chalcopyrite GaCuS₂ in I4̄2d, tetragonal, Ge_{Ga}, 1 in 8
functional: HSE
calculated gap between filled and empty levels: 0.000 eV

Ga₄InAs₄Sb in Imm2, orthorhombic, Te_{Sb}, 1 in 5
functional: LDA
calculated gap between filled and empty levels: 0.000 eV

In3As2Sb in Cmc21, Pb substituting for In (site 3 of 3), 4.17% Pb
functional: LDA
calculated gap between filled and empty levels: 0.000 eV

Ga₃In₃P₂As₄ in P1, triclinic, neutral In_{As} (site 1 of 4), 24-atom cell
functional: GGA-PBEsol
calculated gap between filled and empty levels: 0.000 eV

Ga5AlN4As2 in Cm, neutral Ga vacancy (site 3 of 5), 36-atom cell
functional: r2SCAN+rVV10
calculated gap between filled and empty levels: 0.000 eV

Sn₂V₂S₃Se₅, neutral Va_{Se} (site 1 of 5) in a sheet, 36-atom cell
functional: HSE
remark: doubtful: the cells may be in different spin or electronic states, so their differences needn't come from the stated change
calculated gap between filled and empty levels: 0.936 eV

HgCdSTe in Pm, monoclinic, neutral Hg_{Cd} (next to 2 S and 2 Te), 24-atom cell
functional: HSEsol+SOC
calculated gap between filled and empty levels: 0.163 eV

Y6ScAlN8 in R-3m, neutral Cu interstitial, 48-atom cell
functional: GGA-PBEsol
calculated gap between filled and empty levels: 0.000 eV

Sn₂Pb₃MgSe₆ in P3m1, trigonal, Bi_{Pb} (site 2 of 3), 11.1% Bi
functional: GGA-PBEsol
calculated gap between filled and empty levels: 0.000 eV

ZnCu₂GeTe₄ in I4̄, tetragonal, Ag_{Cu} (site 2 of 2), 1 in 10
functional: LDA
calculated gap between filled and empty levels: 0.000 eV

Al₂Fe₃Si₃ in P1̄, triclinic, Hf_{Fe} (12-fold site), 1 in 12
functional: r²SCAN
calculated gap between filled and empty levels: 0.051 eV

CsB₃H₈ in Cmcm, orthorhombic, neutral v_{B} (5-fold site), 72-atom cell
functional: HSE
calculated gap between filled and empty levels: 2.266 eV
net spin moment of the cell: 1 μB
largest spin moment on one atom: 0.088 μB

NaRbS in P4/nmm, tetragonal, Pt_{Na}, 1 in 8
functional: HSE
calculated gap between filled and empty levels: 1.445 eV
net spin moment of the cell: 1 μB
largest spin moment on one atom: 0.568 μB

α-As2Te3 in C2/m, Co substituting for Te (site 3 of 3), 1 in 18
functional: HSE
calculated gap between filled and empty levels: 0.000 eV

BaSb₂B₂O₇ in R32, rhombohedral, Ge_{Sb}, 1 in 8
functional: DD-r2SCANH
calculated gap between filled and empty levels: 3.087 eV
net spin moment of the cell: 1 μB
largest spin moment on one atom: 0.124 μB

Hf₃Se₂, neutral v_{Se} in a sheet, 20-atom cell
functional: r²SCAN
calculated gap between filled and empty levels: 0.000 eV

K₂MgH₄Cr₂O₁₀ in P1̄, triclinic, Ta_{Cr}, 1 in 6
functional: DD-r2SCANH
calculated gap between filled and empty levels: 4.824 eV
net spin moment of the cell: 1 μB
largest spin moment on one atom: 0.853 μB

Ru₃Te₈ in R3̄, rhombohedral, neutral Oᵢ, 33-atom cell
functional: HSE
calculated gap between filled and empty levels: 0.000 eV

β-zinc diphosphide in #14, B dopant on a Zn site (site 1 of 2), 1 in 8
functional: LDA
calculated gap between filled and empty levels: 0.000 eV

Zn₃Cd₃SSe₅ in P3m1, trigonal, neutral v_{Se} (site 3 of 5), 36-atom cell
functional: GW (G0W0 from r2SCAN)
calculated gap between filled and empty levels: 1.933 eV

anti-ReO3 Cu₃N, Cr_{Cu}, 8.33% Cr
functional: LDA
remark: doubtful: the moment doesn't fit the electron count, so bands are partly filled on this k-mesh
calculated gap between filled and empty levels: 0.000 eV

ordered HgS₀.₇₅Se₀.₂₅ in P3m1, trigonal
functional: HSE
calculated gap between filled and empty levels: 0.105 eV

Al₄InP₄Sb in R3m, rhombohedral, neutral v_{P} (site 1 of 4), 40-atom cell
functional: r²SCAN
calculated gap between filled and empty levels: 0.000 eV

antiperovskite SnBa₃O in Pm3̄m, cubic, N_{O}, 1 in 8
functional: r2SCAN+rVV10
calculated gap between filled and empty levels: 0.000 eV

stannite SnCdCu₂Se₄, Nb_{Cu}, 1 in 8
functional: HSE
remark: doubtful: the moment doesn't fit the electron count, so bands are partly filled on this k-mesh
calculated gap between filled and empty levels: 0.000 eV
net spin moment of the cell: 0.750 μB
largest spin moment on one atom: 0.886 μB

FeRb₂I₄ in P2₁, monoclinic, Br_{I} (site 1 of 4), 1 in 16
functional: HSE
calculated gap between filled and empty levels: 3.334 eV
net spin moment of the cell: 16 μB
largest spin moment on one atom: 3.648 μB

AlTi₄N₃ MAX phase, Ta_{Al}, 12.5% Ta
functional: MS0
calculated gap between filled and empty levels: 0.000 eV

Ge₂Sb₄S₃Te₅ in Cm, monoclinic, Br_{S} (site 1 of 3), 1 in 9
functional: optPBE-vdW
calculated gap between filled and empty levels: 0.000 eV

Ba₂H₃Br in P3̄m1, trigonal, O_{H} (12-fold site), 8.33% O
functional: HSE
calculated gap between filled and empty levels: 0.000 eV

GaIn₂PAs₂ in Pm, monoclinic
functional: LDA
calculated gap between filled and empty levels: 0.017 eV

In3Ga3PAs5 in Cm, Ge substituting for Ga (site 2 of 3), 16.7% Ge
functional: GGA-PBEsol
calculated gap between filled and empty levels: 0.000 eV

Al₄Ga₄P₅As₃ in Pmm2, orthorhombic, neutral P_{Ga} (site 2 of 4), 32-atom cell
functional: r2SCANh
calculated gap between filled and empty levels: 0.000 eV
largest spin moment on one atom: 0.000 μB